Simulation summary

Calculations on a slab model of the (100) surface of KAuBr3 (around 11 Å in thickness, indices relative to the ordered structure's axes) with HISS yield an electron affinity χ of 5.16 eV.
Calculations on ScZrTaO6 (100) (P4_2nm) (thickness t = 4.8 Å) with TM yield an electron affinity χ of 3.69 eV.
With HSE06+D3(BJ), we obtain for an atomically thin sheet of Pt3TeSe5 (R3) (N = 2 layers) (remark: doubtful) an electron affinity χ of 4.70 eV.
Calculations on the (11-20) surface of SrNiF6 (R-3m) (3.6 Å film) with r2SCAN+rVV10 yield an electron affinity χ of 6.92 eV.
Calculations on Ca2BiSb (11-20) (R3m) (thickness t = 9.8 Å) with DFT-r2SCAN yield an electron affinity χ of 3.82 eV.
With DFT-PBEsol, we obtain for Ga3BNAs3 (010) (Cm) (thickness t = 3.7 Å) an electron affinity χ of 3.58 eV.
With HSE12+SOC, we obtain for bismuth cobaltite (001) (Pnma) (thickness t = 10.6 Å) an electron affinity χ of 3.24 eV.
With DFT (LDA), we obtain for an atomically thin sheet of CdCl2-type cadmium bromide (N = 5 layers) an electron affinity χ of 4.76 eV.
Calculations on the (010) surface of Rb2AgNbS4 (Fddd) (6.8 Å film) with HISS+SOC yield an electron affinity χ of 2.30 eV.
Calculations on Ba4SbTe2Cl (100) (I4/mmm) (thickness t = 10.3 Å) with DFT-r2SCAN yield an electron affinity χ of 2.27 eV.
Calculations on Ba2Cu2HfS5 (010) (C2/m) (thickness t = 3.9 Å) with DFT-HSE06 yield an electron affinity χ of 2.43 eV.
Calculations on Li5NBr2 (010) (Immm) (thickness t = 6.0 Å) with HISS yield an electron affinity χ of 1.83 eV.